Computed values

Q: What does r2SCAN+rVV10 give for an inhibitor layer of CF3C2H4SH (bound by CF3C2H4SH + OH* → C3H4SF3* + H2O) on amorphous HfO2 with 6.7 OH/nm² (1.19 nm² supercell) (remark: this method missed its lab check on layers' densities and losses; one patch of a glass that a learned potential made)?
A: The maximum coverage before sites run out or added molecules gain over 0.5 eV less than the first is 3.3 molecules per nm².

Task: estimate the transition-state theory on r2SCAN+rVV10 result for the reaction [C6H5S]* + Mo(CO)6 → [C6H5S]Mo(CO)5* + CO at a full inhibitor layer of benzenethiol (bound by PhSH → C6H5S* + ½ H2; 2.8 per nm²) on clean TiN(100) (lateral cell area 1.78 nm², under 10 Pa of gas) (remark: not checked against measurements; an unconfirmed saddle; with estimated vibrations).
Answer: log10 k_r (reverse reaction, k_r in s⁻¹) at 250 °C 6.5 and log10 of the reactive sticking coefficient at 250 °C -12.4